{"compound": "Zr₂Ni₃Sn₂", "space_group": "R3m", "method": "PET-OMat-S (machine-learned potential)", "volume [Å³ per atom]": 17.3}